Simulation summary

Formula & Symmetry & Method & Result \\
\hline
Mn2CoGe & P4/mmm & DFT-r2SCAN & local magnetic moment on Mn 3.55 μ_B; local magnetic moment on Co 1.92 μ_B; local magnetic moment on Ge -0.12 μ_B \\
Y12Fe6Sb & Im-3 & DFT-r2SCAN & local magnetic moment on Y -0.14 μ_B; local magnetic moment on Fe 2.22 μ_B \\
FrReCl6 & C2/c & r²SCAN+rVV10 & local magnetic moment on Re 1.21 μ_B \\
Sc4MgO & C2/c & DFT-r2SCAN & local magnetic moment on Mg 0.07 μ_B \\
NiGeTaO6 & P42nm & r²SCAN+U & local magnetic moment on Ni 1.10 μ_B \\
Ba3Y2OsO9 & P-3m1 & DFT-r2SCAN & local magnetic moment on Os 0.90 μ_B \\
SrHg4F12 & Im-3 & DFT-r2SCAN & local magnetic moment on Hg 0.05 μ_B; local magnetic moment on F 0.03 μ_B \\
Ti3Fe2Ga3 & P-62m & DFT-r2SCAN & local magnetic moment on Ti -0.50 μ_B; local magnetic moment on Fe 1.85 μ_B; local magnetic moment on Ga 0.03 μ_B \\
MnRhGa2 & P4/mmm & DFT-r2SCAN & local magnetic moment on Mn 3.21 μ_B; local magnetic moment on Rh -0.22 μ_B; local magnetic moment on Ga -0.07 μ_B \\
RbCrP2O5S2 & C2 & DFT-r2SCAN & local magnetic moment on Cr 2.46 μ_B \\
BaCa3Rh & P63/mmc & DFT-r2SCAN & local magnetic moment on Ba 0.15 μ_B; local magnetic moment on Rh 0.08 μ_B \\
Na2Pa2Te5 & Cmce & r²SCAN+rVV10 & local magnetic moment on Pa 0.97 μ_B \\
KBe2MoF8 & R-3 & r²SCAN+U & local magnetic moment on Mo 1.78 μ_B \\
CuCdCr4Se8 & F-43m & DFT-r2SCAN & local magnetic moment on Cu -0.17 μ_B; local magnetic moment on Cr 2.92 μ_B \\
Cs2NaCaF6 & Fm-3m & DFT-r2SCAN & local magnetic moment on F 0.16 μ_B \\
In2PaBr4Cl2 & C2/m & r²SCAN+rVV10 & local magnetic moment on Pa 0.92 μ_B \\
ScHf2Ni9 & R-3m & DFT-r2SCAN & local magnetic moment on Sc -0.04 μ_B; local magnetic moment on Hf -0.03 μ_B \\
Cs2RhSe2 & Immm & r²SCAN+rVV10 & local magnetic moment on Rh 0.64 μ_B; local magnetic moment on Se 0.08 μ_B \\
Fe3Pd2Pt & Cmmm & DFT-r2SCAN & local magnetic moment on Pd 0.38 μ_B; local magnetic moment on Pt 0.43 μ_B \\
Co2Sc3B2N3 & I4/mmm & DFT-r2SCAN & local magnetic moment on Co 0.18 μ_B \\
Na2UPuTe4 & P2/m & r²SCAN+rVV10 & local magnetic moment on U 2.68 μ_B; local magnetic moment on Pu 5.07 μ_B \\
BaCrF7 & P21/c & r²SCAN+U & local magnetic moment on Cr 1.29 μ_B \\
Rb3Na2PuF9 & P-3m1 & r²SCAN+U & local magnetic moment on Pu 3.50 μ_B \\
TlReF6 & C2/m & DFT-r2SCAN & local magnetic moment on Re 0.91 μ_B \\
FeRhCu & I4mm & DFT-r2SCAN & local magnetic moment on Fe 3.30 μ_B; local magnetic moment on Rh 0.79 μ_B; local magnetic moment on Cu 0.08 μ_B \\
Sr8NiAu2 & C2/m & DFT-r2SCAN & local magnetic moment on Ni 0.07 μ_B \\
Fr2MnI6 & Fm-3m & r²SCAN+U+rVV10 & local magnetic moment on Mn 4.16 μ_B; local magnetic moment on I -0.15 μ_B \\
CsSrMnCl6 & C2 & r²SCAN+U+rVV10 & local magnetic moment on Mn 3.77 μ_B \\
MnPdRuO6 & C2/c & r²SCAN+U & local magnetic moment on Mn 3.33 μ_B; local magnetic moment on Ru -1.37 μ_B \\
TiMnFeGa & F-43m & DFT-r2SCAN & local magnetic moment on Ti -1.05 μ_B; local magnetic moment on Mn 3.32 μ_B; local magnetic moment on Fe 2.44 μ_B; local magnetic moment on Ga -0.06 μ_B \\
Nb2FePt & P4/mmm & DFT-r2SCAN & local magnetic moment on Nb -0.12 μ_B; local magnetic moment on Fe 1.93 μ_B; local magnetic moment on Pt -0.06 μ_B \\
Ba12Sr3Mg & P4/mmm & DFT-r2SCAN & local magnetic moment on Mg -0.09 μ_B \\